DFT results

With r²SCAN, we obtain for Zr4SiSb7 (Pm) an electrons per atom (filled shells, Sb 5p) of 3.4 and a band centre from the Fermi level (filled shells, Sb 5p) of -3.22 eV.

Calculations on Cr2AlB6 (P6/mmm) with r²SCAN yield an electrons per atom (filled shells, Cr 3d) of 5.1, a band centre from the Fermi level (filled shells, Cr 3d) of -2.91 eV, an electrons per atom (filled shells, Al 3p) of 1.4, a band centre from the Fermi level (filled shells, Al 3p) of -9.13 eV, an electrons per atom (filled shells, B 2p) of 2.7 and a band centre from the Fermi level (filled shells, B 2p) of -6.15 eV.